DFT results

crystal  system  method  remark  result
Si₀.₅Ge₀.₅(100)-(2×1) with one F per dimer atom  etch step F(g) → F (on the site's own Si), with the surface's Ge-Si (the named bond) parted (the first reaction of F• near the Si-Ge dimer bond of (*Ge)2(*GeF)SiF), bonded neighbors of one Si in the initial state: F (1.59 Å), Ge (2.38 Å), Ge (2.39 Å), Ge (2.46 Å), lateral cell area 1.22 nm²  RPBE//r²SCAN+rVV10  r2SCAN+rVV10 missed its lab check on barriers; a barrierless path may exist; a lower path may exist; another bond may react more easily; its electronic state is in doubt; one random arrangement of the alloy; semilocal DFT tends to lower or remove radicals' barriers; the etchant has already bound at the start; the saddle may be that of another motion  activation energy from the initial state 0.27 eV; TS energy relative to separated reactants -2.43 eV
amorphous SiO2 with 4.1 OH per nm², carrying the product of O-H* + Ru(dmpd)2 → O-Ru(dmpd)* + Hdmpd  reaction Ru(dmpd)* + H2 → RuH* + Hdmpd, A = 1.45 nm² per cell  rev-vdW-DF2//r²SCAN+rVV10  not checked against measurements; a spin crossing wasn't calculated; one patch of a glass that a learned potential made; the precursor's own reaction is doubtful; the slab has a lower form  activation energy from the adsorbed state 0.40 eV; TS energy relative to separated reactants -0.12 eV
uncovered amorphous HfO₂ surface  etch step HBr(g) → Br (on 1 Hf) + H (on 1 O) (HBr splitting its H-Br bond, starting over Hf and O), surface area of 1.19 nm² per cell  r²SCAN+rVV10  not checked against measurements; no saddle was found; one patch of a glass that a learned potential made; the barrier from the intact adsorbed state is unknown  activation energy from the initial state 0.00 eV
Cl/Si(001)-(2×1) with ε∥ = −1.5%  reaction SiH4(g) + Cl* → H* + SiH3Cl(g) (exchange with a surface group; the two bonds swap partners) at a surface Si atom, A = 2.29 nm² per surface cell  r²SCAN+rVV10  not checked against measurements  activation barrier relative to the adsorbed state 1.62 eV; transition state energy with respect to the isolated reactants 1.49 eV; E_b,rev referenced to the adsorbed products 1.32 eV
β-Si3N4(0001) with 6.0 OH and 6.0 NH per nm²  reaction O-H* + hexyne → O-(hexyne·H)* (hexyne = 3-hexyne), 1.50 nm² cell  r²SCAN+rVV10  this method missed its lab check on barriers; the slab has a lower form  activation energy from the adsorbed state 1.84 eV; TS energy relative to separated reactants 1.19 eV
bare TiN(100)  reaction [C4H9S]* + ZrCl4 → Cl* + [C4H9S]ZrCl3* at a full inhibitor layer of butanethiol (bound by BuSH → C4H9S* + ½ H2; 5.6 per nm²), less one molecule per cell,, 1.78 nm² cell  rev-vdW-DF2//r²SCAN+rVV10  not checked against measurements; from a constrained structure, not a true saddle; its electronic state is in doubt; the reference layer relaxed to a lower form  activation energy from the adsorbed state 1.22 eV
OH-terminated amorphous Al₂O₃ (7.2 OH nm⁻²)  reaction [C2H3O2]* + Ru(EtCp)2 → EtCp* + [C2H3O2]Ru(EtCp)* (Ru(EtCp)2 = bis(ethylcyclopentadienyl)ruthenium) at a full inhibitor layer of acetic acid (bound by AcOH + OH* → C2H3O2* + H2O; 5.4 per nm²), A = 1.11 nm² per cell  ωB97M-V//r²SCAN+rVV10  not checked against measurements; crowded by its periodic images; from a constrained structure, not a true saddle; one patch of a glass that a learned potential made; the reference layer relaxed to a lower form; the slab has a lower form  activation energy from the adsorbed state 5.28 eV
otherwise clean GaAs(110)  reaction AsH3(g) + CH3* → AsH2* + CH4(g) (exchange with a surface group; the molecule's H atom bonds to the surface group's C atom, and the rest of the molecule stays on the surface) at a surface Ga atom, a neighbouring As bears H, 1.35 nm² cell  HSE06-D3(BJ)//r²SCAN+rVV10  not checked against measurements; the barrier may be largely the molecule's release from another site  activation barrier relative to the adsorbed state 1.84 eV; transition state energy with respect to the isolated reactants 0.92 eV; E_b,rev referenced to the adsorbed products 1.87 eV